At the r²SCAN on HSE06 geometries level, a Fe interstitial (Fe_i) in m-HfO2 (charge 0, spin 1, about C1 symmetry, nucleus: O with 3 Hf at 2.06 to 2.11 Å, 2.41 Å from the atom with the most spin) (remark: in a test radical the isotropic part was over 25% off the all-electron value) shows an isotropic hyperfine interaction with the oxygen-17 nucleus of -13.1 MHz and an anisotropic ¹⁷O hyperfine coupling constant b (A∥ = a + 2b) of -3.00 MHz.

According to DD-PBE0 on HSE06 geometries, an Au substitutional on Si (Au_Si) in alpha-quartz SiO2 (charge 0, spin 1/2, about C1 symmetry, nucleus: O with 1 Si at 1.61 Å and 1 Au at 1.92 Å, part of the defect, 2.64 Å from the atom with the most spin) has an isotropic hyperfine interaction with the oxygen-17 nucleus of -2.43 MHz, an anisotropic ¹⁷O hyperfine coupling constant b (A∥ = a + 2b) of -1.58 MHz, a ¹⁷O nuclear quadrupole coupling e²Qq/h of -8.57 MHz and a net spin within the atom's Voronoi cell of 0.001 electrons.

At the HSE06 level, an Ag substitutional on Zn (Ag_Zn) in B4 ZnO (charge +1, spin 1, about Cs symmetry, nucleus: O with 4 Zn at 1.95 to 1.98 Å, 5.1 Å from the atom with the most spin, mean of 2 alike) shows an isotropic hyperfine interaction with the oxygen-17 nucleus of -1.08 MHz, an anisotropic ¹⁷O hyperfine coupling constant b (A∥ = a + 2b) of -1.74 MHz, a ¹⁷O nuclear quadrupole coupling e²Qq/h of -0.52 MHz, a η_EFG of 0.38, a net spin within the atom's Voronoi cell of 0.019 electrons and a l = 1 component of the spin population in the atom's PAW sphere of 0.018 electrons.

At the HSE06 level, a vacancy–vacancy defect pair (Vac_O–Vac_O) in HfZrO4 (space group No. 7) (polar orthorhombic phase, Hf and Zr in alternate (001) planes, charge -1, spin 1/2, on the O site with 2 Hf and 2 Zr at a mean 2.19 Å and the O site with 2 Hf and 2 Zr at a mean 2.19 Å, about C1 symmetry, nucleus: O with 2 Zr at 2.02 to 2.19 Å and 1 Hf at 2.09 Å, 3.6 Å from the atom with the most spin) (remark: this charge is never the stable one) shows an isotropic hyperfine interaction with the oxygen-17 nucleus of -8.29 MHz, an anisotropic ¹⁷O hyperfine coupling constant b (A∥ = a + 2b) of -1.66 MHz, a ¹⁷O nuclear quadrupole coupling e²Qq/h of 1.68 MHz, a η_EFG of 0.57, a net spin within the atom's Voronoi cell of 0.025 electrons and a local s-channel spin population (PAW-sphere projection) of 0.001 electrons.

At the HSE06 level, a N–vacancy defect pair (N_O–Vac_O) in hafnon (HfSiO4) (charge +2, spin 1/2, about Cs symmetry, nucleus: O with 1 Si at 1.63 Å and 2 Hf at 2.09 to 2.35 Å, 2.91 Å from the atom with the most spin, mean of 2 alike) shows an isotropic hyperfine interaction with the oxygen-17 nucleus of -5.16 MHz, an anisotropic ¹⁷O hyperfine coupling constant b (A∥ = a + 2b) of -2.55 MHz, a ¹⁷O nuclear quadrupole coupling e²Qq/h of -2.84 MHz, a η_EFG of 0.87, a net spin within the atom's Voronoi cell of 0.014 electrons and a local s-channel spin population (PAW-sphere projection) of 0.001 electrons.

According to HSE06, Al on Ti's site next to a vacancy of O in rutile TiO2 (space group P42/mnm) (charge 0, spin 1/2, about C1 symmetry, nucleus: O with 3 Ti at 1.86 to 2.00 Å, 2.0 Å from the atom with the most spin) has an isotropic hyperfine interaction with the oxygen-17 nucleus of 8.28 MHz, an anisotropic ¹⁷O hyperfine coupling constant b (A∥ = a + 2b) of -4.21 MHz, a net spin within the atom's Voronoi cell of 0.015 electrons, a local s-channel spin population (PAW-sphere projection) of -0.001 electrons and a l = 1 component of the spin population in the atom's PAW sphere of -0.013 electrons.

According to DD-PBE0 on HSE06 geometries, a Si substitutional on Al (Si_Al) in alpha-Al2O3 (space group No. 167) (charge 0, spin 1/2, about C3 symmetry, nucleus: O with 1 Si at 1.73 Å and 3 Al at 1.88 to 2.10 Å, 1.73 Å from the atom with the most spin, mean of 3 alike) (remark: this charge is never the stable one) has an isotropic hyperfine interaction with the oxygen-17 nucleus of -91.9 MHz, an anisotropic ¹⁷O hyperfine coupling constant b (A∥ = a + 2b) of -7.68 MHz and a net spin within the atom's Voronoi cell of 0.050 electrons.

According to HSE06, a Zn-on-In antisite (Zn_In) in InGaZnO4 (space group No. 10) (Ga and Zn ordered in rows, charge +1, spin 1, on the In site with 6 O at a mean 2.19 Å, about Cs symmetry, nucleus: O with 2 Zn at 2.04 to 2.05 Å and 2 In at 2.16 to 2.22 Å, 2.61 Å from the atom with the most spin, mean of 2 alike) has an isotropic hyperfine interaction with the oxygen-17 nucleus of -12.5 MHz, an anisotropic ¹⁷O hyperfine coupling constant b (A∥ = a + 2b) of -24.8 MHz, a ¹⁷O nuclear quadrupole coupling e²Qq/h of -5.80 MHz, a η_EFG of 0.13, a net spin within the atom's Voronoi cell of 0.312 electrons and a local s-channel spin population (PAW-sphere projection) of 0.005 electrons.